First-principles data

DFT-PBEsol run on In_5 cluster on a 1T-HfS2 monolayer, unreacted adsorbed state (remark: the same calculation in r2SCAN+rVV10 missed its lab check; a larger cell may hold a lower, longer shape) finished: flat-lying to heaped or upright conversion energy = 0.63 eV
RPBE run on NiAl(110)-supported Sn_3 cluster (bare support), unreacted adsorbed state (remark: the same calculation in r2SCAN+rVV10 missed its lab check) finished: flat-lying to heaped or upright conversion energy = 1.23 eV
r2SCAN+rVV10 run on Mn_5 on Si(111):CH3, one CH3 per outermost Si atom, unreacted adsorbed state (remark: this method missed its lab check; may include a change of the surface itself; rests on an intact structure that is metastable against reacting with the surface; the flat form may be barely stable, or a saddle; its magnetic state differs between methods) finished: flat-lying to heaped or upright conversion energy = -1.11 eV
rev-vdW-DF2 run on In_4 cluster on 1L-MoSe2, unreacted adsorbed state (remark: the same calculation in r2SCAN+rVV10 missed its lab check) finished: flat-lying to heaped or upright conversion energy = 0.64 eV
rev-vdW-DF2 run on 3-atom Pd cluster on the β-Si3N4(10-10) surface with NH2 and NH groups at 4.5 and 4.5 per nm², respectively, unreacted adsorbed state (remark: the same calculation in r2SCAN+rVV10 missed its lab check; may include a change of the surface itself; the flat form isn't level) finished: flat-lying to heaped or upright conversion energy = -0.21 eV
r2SCAN+rVV10 run on Pt3 cluster on Rh(111), unreacted adsorbed state (remark: this method missed its lab check; the slab's magnetism may be an artefact) finished: flat-lying to heaped or upright conversion energy = 1.72 eV
DFT-PBEsol run on Nb_4 cluster on 1L-MoTe2, unreacted adsorbed state (remark: the same calculation in r2SCAN+rVV10 missed its lab check) finished: flat-lying to heaped or upright conversion energy = -0.58 eV
rev-vdW-DF2 run on Fe_6 cluster on a 1T-PtSe2 monolayer, unreacted adsorbed state (remark: the same calculation in r2SCAN+rVV10 missed its lab check; a larger cell may hold a lower, longer shape; rests on an intact structure that is metastable against reacting with the surface; the flat form may be barely stable, or a saddle; the flat form isn't level) finished: flat-lying to heaped or upright conversion energy = -0.45 eV
r2SCAN+rVV10 run on a 5-atom Nb cluster on bare β-Mo2N(001), unreacted with the surface (remark: this method missed its lab check; the slab's magnetism may be an artefact) finished: flat-lying to heaped or upright conversion energy = -0.18 eV
HSE06+D3(BJ)//r2SCAN+rVV10 run on 2-atom indium cluster adsorbed on the α-cristobalite SiO2(101) surface bearing 2.4 trimethylsiloxy and 2.4 OH groups per nm², unreacted adsorbed state (remark: the same calculation in r2SCAN+rVV10 missed its lab check; may include a change of the surface itself; an atom lies within the surface; the flat form isn't level) finished: flat-lying to heaped or upright conversion energy = 0.08 eV
DFT-PBEsol run on a 3-atom Sn cluster on bare C54-TiSi2(001), unreacted with the surface (remark: the same calculation in r2SCAN+rVV10 missed its lab check; rests on an intact structure that is metastable against reacting with the surface; the thin slab distorts; the surface is metastable, as it has a lower form) finished: flat-lying to heaped or upright conversion energy = 2.33 eV
r2SCAN+rVV10 run on Ag_6 on OH-covered monoclinic HfO2(-111) (terminal OH: 2.3 nm⁻², bridging OH: 2.3 nm⁻²), unreacted adsorbed state (remark: this method missed its lab check) finished: flat-lying to heaped or upright conversion energy = -0.30 eV
RPBE run on Zn4 cluster on Ag(111), unreacted adsorbed state (remark: the same calculation in r2SCAN+rVV10 missed its lab check) finished: flat-lying to heaped or upright conversion energy = 0.14 eV
DFT-PBEsol run on a 4-atom Nb cluster on θ-TaN(0001), with a full layer of NH in the places of the next N, unreacted with the surface (remark: the same calculation in r2SCAN+rVV10 missed its lab check; a larger cell may hold a lower, longer shape; rests on an intact structure that is metastable against reacting with the surface; an idealized termination) finished: flat-lying to heaped or upright conversion energy = -3.48 eV